Calculated properties

Crystal; Space group; Method; Remark; Energy of mixing from HfTiNi4 and HfTiW4 in the F-43m structure [meV/atom]
orthorhombic W₂Ni₂TiHf; Imm2, orthorhombic; HSE; doubtful: the cell and its end members may not have kept one structure; 202.3